First-principles data

According to a collision-limit estimate on PBE0-D3(BJ), the gas-phase reaction PtCp2 → PtCp + Cp (remark: not checked against measurements) has an upper limit of log10 k∞ (k∞ in s⁻¹) at 200 °C of -14.9, an upper limit of log10 k∞ (k∞ in s⁻¹) at 300 °C of -8.7 and an upper limit of log10 k∞ (k∞ in s⁻¹) at 400 °C of -4.3.
According to a collision-limit estimate on ωB97M(2)//PBE0-D3(BJ), the gas-phase reaction MgCpH → MgCp + H (remark: not checked against measurements) has an upper limit of log10 k∞ (k∞ in s⁻¹) at 200 °C of -15.6, an upper limit of log10 k∞ (k∞ in s⁻¹) at 300 °C of -10.1 and an upper limit of log10 k∞ (k∞ in s⁻¹) at 400 °C of -6.2.